Computed values

The point defect Cu_C in beta-SiC (charge +2, 1 unpaired electron, no free-carrier scattering, 1e20 defects/cm³) was studied in r2SCAN + T-matrix and Boltzmann transport (remark: this method missed its lab check on dopants that give free carriers; leaves out scattering by the defect's spin or reorientation; rough, as its electronic state depends on the k-points), where its average inverse relaxation time for phonon-defect scattering at 2 THz (mass term only) equals 0.25 ns⁻¹, its average inverse relaxation time for phonon-defect scattering at 3 THz (mass term only) equals 1.6 ns⁻¹, its average inverse relaxation time for phonon-defect scattering at 4 THz (mass term only) equals 7.1 ns⁻¹, its average inverse relaxation time for phonon-defect scattering at 6 THz (mass term only) equals 110 ns⁻¹, its average inverse relaxation time for phonon-defect scattering at 8 THz (mass term only) equals 130 ns⁻¹ and its average inverse relaxation time for phonon-defect scattering at 12 THz (mass term only) equals 53 ns⁻¹.